| formula | symmetry | system | functional | remark | result |
|---|---|---|---|---|---|
| ZnCd2S2Te | No. 156 | In_{Cd} center (site 4 of 4), 6.25% In | HSE | - | calculated E_LUMO − E_HOMO 0.000 eV |
| Ti4C2PSe | No. 187 | (11-20)-oriented surface, 8.0 Å film | GGA-PBEsol | - | surface energy γ 2.33 J/m2 |
| Al9Cu2Ni2Pt2 | No. 156 | V_{Pt}× center (site 1 of 2), 45-atom cell | HSE12s | - | density of electronic states g(E) within roughly 0.4 eV on either side of the Fermi level 0.170 states/eV per atom |
| U2Cu4As5 | I4/mmm | - | PBEsol+SOC | - | net magnetic moment μ 0.25 Bohr magnetons per atom |
| TiPd2 | I4/mmm | Hf substituting for Ti, 1 in 9 | N12 | - | substitution energy -0.51 eV |
| La7Mg | No. 225 | La_{Mg}× center, 32-atom cell, Mg-rich | HSE | doubtful: it includes the strain energy of another functional's geometry | defect formation energy 0.36 eV |
| Pd4CaSr2Sb3 | No. 21 | In_{Pd} center (site 2 of 3), 1 in 12 | GGA-PBEsol | - | density of electronic states g(E) within roughly 0.4 eV on either side of the Fermi level 0.415 states/eV per atom |
| LaZr2Sn | Cmcm | - | DFT-LDA | doubtful: it includes the strain energy of another functional's geometry | E_f -0.45 eV per atom |
| InPd2Ce | No. 194 | (10-10)-oriented surface, 8.0 Å film | r²SCAN | doubtful: the cells may be in different spin or electronic states, so their differences needn't come from the stated change | net magnetic moment μ 0.23 Bohr magnetons per atom |
| AlPd2Zr3 | No. 123 | - | PET-MAD-S 1.6 (machine-learned potential) | doubtful: it relaxed to a cell whose proportions differ from the given one's by over 8% | atomic volume 18.6 Å^3/atom |
| SnAuZr6 | No. 200 | In_{Sn} center, 1 in 4 | GGA-PBEsol | - | density of electronic states g(E) within roughly 0.4 eV on either side of the Fermi level 0.837 states/eV per atom |
| ordered CsNa0.5Li0.5Se | No. 115 | - | GGA-PBEsol | - | GH 10.38 GPa; Young's modulus (Voigt–Reuss–Hill average) 26.68 GPa; single-crystal elastic constant C11 36.13 GPa; single-crystal elastic constant C12 11.33 GPa; single-crystal elastic constant C13 15.31 GPa; single-crystal elastic constant C33 29.86 GPa |
| GeBiTe3 | P21/m | Si substituting for Bi, 25% Si | optB86b-vdW | - | density of electronic states g(E) within roughly 0.4 eV on either side of the Fermi level 0.525 states/eV per atom |
| RuMnYC2 | No. 119 | V_{Ru}× center, 25-atom cell, from the pure elements | DFT-LDA | doubtful: it includes the strain energy of another functional's geometry | defect formation energy 1.89 eV |
| MoAs2 | No. 36 | (1 0 0)-oriented surface, 9.7 Å film | GGA-PBEsol | - | E_vac − EF 4.25 eV |
| Y5Hf3As8 | R-3m | - | r²SCAN | - | cell parameter a 7.964 Å; lattice constant c 19.62 Å |